Computed values

formula & space group & system & theory & remark & electronic DOS in a window of about ±0.4 eV centered on the Fermi energy [states/eV per atom] \\
\hline
Sr₂Au & No. 140 & lithium substitutional on gold (Li_Au), 1 in 8 & DFT-r2SCAN & - & 0.764 \\
Cu15In4 & P4/mmm & Pb substituting for In (site 1 of 2), 12.5% Pb & DFT-r2SCAN & doubtful & 0.326 \\
Mo₂Ir₅Pt & No. 38 & - & DFT (LDA) & - & 0.782 \\
Mg₂LaCd₃ & No. 38 & - & SCAN & - & 0.547 \\
Ba₃MgO & No. 221 & tin substitutional on magnesium (Sn_Mg), 1 in 8 & r²SCAN+rVV10 & - & 0.814 \\
HfPd₂Cu & No. 59 & - & DFT-r2SCAN & - & 0.389 \\
ZrTiPd₂Cu₂In₂ & No. 115 & cadmium substitutional on indium (Cd_In) (14-fold site), 1 in 8 & DFT-HSE06 & - & 0.389 \\
Sn3Ge2 & C2 & neutral Ge vacancy (site 2 of 4), 30-atom cell & HSEsol & - & 0.205 \\